Relaxed structures from a DFT study of these cases:
- tetrakis(dimethylamido)hafnium adsorbed on a full inhibitor layer of 3-hexyne (bound by hexyne + H* → C6H11*; 3.1 per nm²) on TiN(111), with a full layer of O in the places of the next N, and H on one O in three
- the reaction O-H* + Hf(NMe2)4 → O-Hf(NMe2)3* + HNMe2 (Hf(NMe2)4 = tetrakis(dimethylamido)hafnium) at a full inhibitor layer of 3-hexyne (bound by hexyne + H* → C6H11*; 3.1 per nm²) on TiN(111), with a full layer of O in the places of the next N, and H on one O in three
- the reaction O-[C6H11]* + Hf(NMe2)4 → O-Hf(NMe2)3* + [C6H11]NMe2 (Hf(NMe2)4 = tetrakis(dimethylamido)hafnium) at a full inhibitor layer of 3-hexyne (bound by hexyne + H* → C6H11*; 3.1 per nm²) on TiN(111), with a full layer of O in the places of the next N, and H on one O in three
- tetrakis(dimethylamido)hafnium adsorbed on a full inhibitor layer of 3-hexyne (bound by hexyne + H* → C6H11*; 3.1 per nm²), less one molecule per cell, on TiN(111), with a full layer of O in the places of the next N, and H on one O in three
- the reaction O-H* + Hf(NMe2)4 → O-Hf(NMe2)3* + HNMe2 (Hf(NMe2)4 = tetrakis(dimethylamido)hafnium) at a full inhibitor layer of 3-hexyne (bound by hexyne + H* → C6H11*; 3.1 per nm²), less one molecule per cell, on TiN(111), with a full layer of O in the places of the next N, and H on one O in three
- the reaction O-[C6H11]* + Hf(NMe2)4 → O-Hf(NMe2)3* + [C6H11]NMe2 (Hf(NMe2)4 = tetrakis(dimethylamido)hafnium) at a full inhibitor layer of 3-hexyne (bound by hexyne + H* → C6H11*; 3.1 per nm²), less one molecule per cell, on TiN(111), with a full layer of O in the places of the next N, and H on one O in three

They can include metastable forms and reference structures, such as a clean host or a free molecule. Learned potentials proposed many of the starting structures, and made any amorphous part.

A slab (C30H64HfN66O42Ti84), relaxed in r2SCAN+rVV10 with the first 84 atoms held:
287
Lattice="13.6884 0 0 -6.8442 11.8545 0 0 0 32.5" pbc="T T F"
O 4.563 0 6
O 1.629 0.565 6
O 12.385 1.129 6
O 9.452 1.694 6
O 6.518 2.258 6
O 3.585 2.823 6
O 0.652 3.387 6
O -2.281 3.952 6
O 8.474 4.516 6
O 5.541 5.081 6
O 2.607 5.645 6
O -0.326 6.21 6
O -3.259 6.774 6
O 7.496 7.339 6
O 4.563 7.903 6
O 1.63 8.467 6
O -1.304 9.032 6
O -4.237 9.597 6
O 6.518 10.161 6
O 3.585 10.726 6
O 0.652 11.29 6
Ti 9.126 0 6.95
Ti 6.192 0.565 6.95
Ti 3.259 1.129 6.95
Ti 0.326 1.694 6.95
Ti 11.081 2.258 6.95
Ti 8.148 2.823 6.95
Ti 5.215 3.387 6.95
Ti 2.281 3.952 6.95
Ti -0.652 4.516 6.95
Ti 10.103 5.081 6.95
Ti 7.17 5.645 6.95
Ti 4.237 6.21 6.95
Ti 1.304 6.774 6.95
Ti -1.63 7.339 6.95
Ti -4.563 7.903 6.95
Ti 6.192 8.467 6.95
Ti 3.259 9.032 6.95
Ti 0.326 9.597 6.95
Ti -2.607 10.161 6.95
Ti -5.541 10.726 6.95
Ti 5.215 11.29 6.95
N 0 0 8.17
N 10.755 0.565 8.17
N 7.822 1.129 8.17
N 4.889 1.694 8.17
N 1.956 2.258 8.17
N -0.978 2.823 8.17
N 9.777 3.387 8.17
N 6.844 3.952 8.17
N 3.911 4.516 8.17
N 0.978 5.081 8.17
N -1.956 5.645 8.17
N 8.8 6.21 8.17
N 5.866 6.774 8.17
N 2.933 7.339 8.17
N 0 7.903 8.17
N -2.933 8.467 8.17
N 7.822 9.032 8.17
N 4.889 9.597 8.17
N 1.956 10.161 8.17
N -0.978 10.726 8.17
N -3.911 11.29 8.17
Ti 4.563 0 9.389
Ti 1.629 0.565 9.389
Ti 12.385 1.129 9.389
Ti 9.452 1.694 9.389
Ti 6.518 2.258 9.389
Ti 3.585 2.823 9.389
Ti 0.652 3.387 9.389
Ti -2.281 3.952 9.389
Ti 8.474 4.516 9.389
Ti 5.541 5.081 9.389
Ti 2.607 5.645 9.389
Ti -0.326 6.21 9.389
Ti -3.259 6.774 9.389
Ti 7.496 7.339 9.389
Ti 4.563 7.903 9.389
Ti 1.63 8.467 9.389
Ti -1.304 9.032 9.389
Ti -4.237 9.597 9.389
Ti 6.518 10.161 9.389
Ti 3.585 10.726 9.389
Ti 0.652 11.29 9.389
N 9.131 0.003 10.602
N 6.19 0.562 10.613
N 3.259 1.129 10.619
N 0.322 1.697 10.618
N 11.086 2.258 10.612
N 8.156 2.817 10.608
N 5.221 3.378 10.606
N 2.282 3.949 10.616
N -0.654 4.515 10.613
N 10.106 5.085 10.612
N 7.177 5.645 10.61
N 4.236 6.203 10.607
N 1.302 6.773 10.61
N -1.627 7.332 10.614
N -4.557 7.906 10.609
N 6.199 8.469 10.607
N 3.263 9.032 10.613
N 0.323 9.601 10.615
N -2.609 10.158 10.62
N -5.533 10.724 10.612
N 5.219 11.293 10.614
Ti 10.756 0.561 11.836
Ti 7.822 1.122 11.84
Ti 1.947 2.248 11.83
Ti 9.793 3.397 11.825
Ti 6.854 3.945 11.805
Ti 3.924 4.491 11.834
Ti 0.974 5.069 11.829
Ti -1.965 5.636 11.841
Ti 8.817 6.215 11.832
Ti 5.871 6.78 11.829
Ti 2.944 7.335 11.817
Ti -0.006 7.907 11.842
Ti 7.824 9.027 11.848
Ti 4.906 9.6 11.819
Ti 1.962 10.17 11.824
Ti -0.987 10.729 11.832
Ti -3.898 11.303 11.845
Ti -6.815 11.848 11.839
Ti 4.885 1.683 11.865
Ti -0.981 2.84 11.866
Ti -2.922 8.458 11.86
N 8.487 4.514 13.038
N 5.534 5.075 13.038
N 2.607 5.648 13.05
N 7.516 7.343 13.048
N 1.631 8.452 13.041
N 1.638 0.568 13.087
N 12.372 1.134 13.061
N 9.464 1.691 13.053
N 6.515 2.269 13.051
N 3.592 2.831 13.068
N 0.665 3.375 13.076
N -2.279 3.949 13.078
N -0.322 6.2 13.07
N -3.259 6.776 13.08
N 4.569 7.906 13.061
N -1.292 9.034 13.06
N -4.232 9.587 13.074
N 6.494 10.152 13.063
N 3.587 10.719 13.058
N 0.651 11.293 13.064
N -2.273 11.846 13.092
Ti 3.303 1.168 14.224
Ti 8.154 2.781 14.22
Ti 2.292 3.995 14.249
Ti 10.106 5.065 14.22
Ti 7.132 5.674 14.179
Ti 3.218 9.02 14.232
Ti 0.371 9.583 14.228
Ti -2.601 10.097 14.23
Ti -5.614 10.692 14.23
Ti 6.208 0.626 14.265
Ti 0.262 1.674 14.267
Ti 11.058 2.281 14.295
Ti 5.243 3.391 14.291
Ti -0.619 4.486 14.259
Ti 4.248 6.215 14.287
Ti 1.298 6.759 14.32
Ti -1.623 7.367 14.255
Ti 9.123 7.897 14.302
Ti 6.236 8.421 14.256
Ti 5.206 11.333 14.25
Ti 2.28 11.849 14.282
O 10.743 0.56 15.239
O 3.945 4.531 15.221
O 5.867 6.758 15.241
O 2.929 7.309 15.219
O 0.035 7.901 15.21
O 1.98 10.161 15.222
O 6.841 11.842 15.227
O 7.842 1.132 15.274
O 4.894 1.711 15.268
O -0.983 2.811 15.253
O 6.95 3.973 15.317
O 0.988 5.086 15.256
O -2.917 8.466 15.258
O 7.828 9.027 15.258
O 9.666 3.471 15.397
O 8.748 6.1 15.394
O -3.922 11.271 15.366
O 1.929 2.266 15.529
O 4.864 9.567 15.502
O -0.943 10.738 15.525
O -1.918 5.67 15.564
H -3.903 11.27 16.334
H 9.787 1.424 16.916
C 1.93 2.211 16.933
Hf 8.287 4.704 16.947
H 0.614 9.217 16.885
C 4.895 9.463 16.903
C -0.912 10.735 16.925
H 1.084 0.298 17.037
H 2.956 4.078 16.967
C -1.641 5.676 16.963
H -3.881 7.583 16.978
H -1.302 7.718 16.973
H 6.817 10.389 16.97
H 4.84 3.731 17.131
H 10.943 3.93 17.145
H 3.229 8.193 17.084
H 4.396 0.303 17.194
H 11.976 0.372 17.189
H -1.07 3.639 17.332
H 1.705 11.443 17.251
C 1.52 1.117 17.592
H 6.128 2.662 17.595
C -1.853 4.347 17.621
C -1.258 6.808 17.555
C 4.011 8.74 17.594
C 0.194 9.949 17.568
C 5.945 10.262 17.604
C 2.428 3.424 17.652
H 0.767 4.799 17.669
H 4.872 6.037 17.664
C -1.769 11.454 17.665
H 7.841 2.159 17.755
C 9.782 1.775 17.939
C 5.632 3.598 17.865
N 6.51 4.738 17.9
C 9.292 7.538 17.927
H 8.425 8.219 17.888
H 10.717 2.277 18.138
C 1.287 10.878 18.079
C 5.37 11.606 18.052
N 8.629 2.674 18.156
H 6.359 6.811 18.187
C 5.76 5.908 18.297
N 8.865 6.187 18.262
H 3.159 3.08 18.385
C 1.364 4.233 18.38
H -0.224 9.387 18.398
H 6.272 9.684 18.472
H 2.101 10.318 18.54
H 9.701 0.922 18.61
H 4.45 11.441 18.611
H 12.897 0.309 18.688
H 0.327 7.499 18.689
H -3.709 7.928 18.686
H 5.163 3.457 18.849
H 0.885 11.58 18.814
C -0.602 6.96 18.893
H -4.688 10.761 18.924
H 0.708 3.598 18.973
C 1.556 1 19.092
C -2.044 4.355 19.135
H 1.845 4.942 19.058
C 4.081 8.619 19.095
H 2.91 6.802 19.163
C -1.809 11.377 19.167
H 5.415 5.826 19.342
H -0.274 6.01 19.295
H -2.723 5.152 19.433
H 5.045 8.186 19.387
H 0.687 1.501 19.538
H 2.416 1.55 19.48
H 4.4 1.569 19.514
H 11.222 3.408 19.468
H 1.993 8.257 19.544
H -1.024 10.724 19.541
H -2.749 10.908 19.468
C 8.364 2.789 19.608
H -1.826 8.635 19.568
H 4.06 9.607 19.57
C -5.248 11.411 19.6
H 6.124 1.317 19.71
H -1.113 4.465 19.681
C 8.479 6.204 19.664
C 2.96 7.767 19.67
H -6.246 10.985 19.69
H 7.406 3.275 19.771
C 5.147 0.865 19.878
H 7.831 7.067 19.883
H 7.934 5.308 19.95
C -1.386 7.718 19.962
H 8.364 1.798 20.073
H 9.147 3.388 20.068
H 9.356 6.304 20.32
H -2.205 7.112 20.352
H -4.781 11.357 20.585
H 3.104 7.586 20.737
H -0.736 7.986 20.799
H 5.006 0.747 20.955
